CuZnSn (F-43m) was studied in r2SCAN, from the optical spectrum, where its plasma frequency of the conduction electrons equals 8.33 eV.

SrCaF (P4/nmm) was studied in r2SCAN, from the optical spectrum, where its plasma frequency of the conduction electrons equals 1.72 eV.

Within r2SCAN, from the optical spectrum, SrCo12B6 (R-3m) is found to have a plasma frequency of the conduction electrons of 2.62 eV.

Rb3Cu5Se5 (C2221) (wavelength: 633, thickness: 10) was studied in r2SCAN+rVV10, from the optical spectrum, where its plasma frequency of the conduction electrons equals 2.77 eV.